Calculated properties

The etch step F2(g) → F (on a further H) + F (on a further Si), with the surface's Si-H parted, which frees HF (the first reaction of F2 near the Si-Si back bond of (*Si)3SiF) on Si(111) with one H on each top Si atom (1.15 nm² cell) was studied in r²SCAN+rVV10, where its zero-point energy correction to the reaction energy, from separated reactants to product equals 0.09 eV.